With GGA-PBEsol, we obtain for a 5-atom Nb cluster on bare monoclinic HfO2(-111) (lowest form found, unreacted with the surface) (remark: the same calculation in r2SCAN+rVV10 missed its lab check; rests on an intact structure that is metastable against reacting with the surface) an Eb/n relative to isolated adatoms (positive = attractive) of 2.60 eV and an E_detach (one atom to an isolated adatom) of 3.19 eV.
Calculations on a 2-atom Au cluster on monolayer 1T-SnS2 (lowest form found, unreacted with the surface) with GGA-PBEsol (remark: the same calculation in r2SCAN+rVV10 missed its lab check; rests on an intact structure that is metastable against reacting with the surface) yield an Eb/n relative to isolated adatoms (positive = attractive) of 0.25 eV and an E_detach (one atom to an isolated adatom) of 0.50 eV.
With r2SCAN+rVV10, we obtain for Ti_2/(2×1)-O/Mo(110) (θ_O = 0.5 ML, O at 3-fold hollow sites) (putative global minimum, including any reaction with the surface) (remark: this method missed its lab check; it reacts with the surface, and a lower structure may well be missing) an Eb/n relative to isolated adatoms (positive = attractive) of 0.85 eV, a formation energy per atom relative to the bulk metal of -1.02 eV and an energy released per atom on forming the adsorbed cluster from free gas-phase atoms (positive if exothermic) of 5.89 eV.
With RPBE, we obtain for the In_3 cluster on the bare CoSi₂(111) surface, Si-Co-Si trilayer termination (lowest-energy isomer identified, without surface reaction) (remark: the same calculation in r2SCAN+rVV10 missed its lab check) an Eb/n relative to isolated adatoms (positive = attractive) of -0.08 eV, an E_detach (one atom to an isolated adatom) of -0.13 eV and an energy released per atom on forming the adsorbed cluster from free gas-phase atoms (positive if exothermic) of 2.59 eV.